Computed values

According to r2SCAN, Y(CH3ON)2(HCO2)3 (space group C2) has an average QTAIM charge of N of -1.33 e, an average QTAIM charge of H of 0.26 e, an average QTAIM charge of Y of 2.37 e, an average QTAIM charge of C of 1.66 e and an average QTAIM charge of O of -1.29 e.
According to r²SCAN+rVV10, Cs2PoO3 (space group P321) has a conduction-band density-of-states effective mass of 2.2 m_e, a N_c at 300 K of 8.3e+19 per cm³, an energy separation to the next conduction band of 0.60 eV, a hole effective mass of 4.2 m_e, a hole DOS mass m_dh of 3.7 m_e and a valence band effective density of states N_v at 300 K of 1.8e+20 per cm³.
At the r²SCAN+rVV10 level, CsCl-type CsI shows a ΔE_f of -1.8 eV atom⁻¹. Experiment gives it a formation enthalpy of -346.6 kJ/mol (298 K).
At the r2SCAN level, La2AgZn (space group Fm-3m) shows a mean interband ε″ (800–2500 nm) of 28.
According to r2SCAN, Hg2(HF2)F4 (space group C2/m) has a daylight transmission at 10 nm thickness of 94 %, a hyperbolic bandwidth of 1.97 eV and a mean interband ε″ (800–2500 nm) of 0.59.
According to r2SCAN, Ac2(CN2)S2 (space group C2/m) has a 11 component of the elastic stiffness tensor in Voigt notation of 149 GPa, a 12 component of the elastic stiffness tensor in Voigt notation of 50.9 GPa, a 13 component of the elastic stiffness tensor in Voigt notation of 61.7 GPa, a 22 component of the elastic stiffness tensor in Voigt notation of 98.6 GPa, a 23 component of the elastic stiffness tensor in Voigt notation of 50.4 GPa and a 33 component of the elastic stiffness tensor in Voigt notation of 80.1 GPa.
According to r2SCAN, MgNiIn2 (space group Cmcm) has a mean interband ε″ (800–2500 nm) of 32.
According to r2SCAN, CuTiTaS4 (space group Imma) has a density of states at the Fermi energy including spin-orbit interaction of 0.46 per eV per atom and a cohesive energy including spin-orbit coupling of 5.14 eV atom⁻¹.
At the r2SCAN level, Gd4Si3S12 (space group R3c) shows a m* of holes parallel to the (001) plane of 2.4 m_e and a hole eff. mass (c direction) of 2.8 m_e.
According to r²SCAN+rVV10, C14H8Cl2N2O2 (space group P2_1/c) has a conduction-band density-of-states effective mass of 11 m_e, a N_c at 300 K of 9.3e+20 per cm³, an energy separation to the next conduction band of 0.00 eV, a hole DOS mass m_dh of 20 m_e, a valence band effective density of states N_v at 300 K of 2.2e+21 per cm³ and an E(VB) − E(VB−1) of 0.00 eV.
At the r²SCAN+rVV10 level, SrEuAuBi (space group F-43m) shows a calculated fundamental gap including spin–orbit effects of 0.00 eV.
According to r2SCAN, ReP2O7 (space group P2_1) has an effective electron mass at 4° to the [10−1] direction of 3.8 m_e, a conduction-band effective mass along b of 4.2 m_e and an effective electron mass at 17° to the [101] direction of 25 m_e.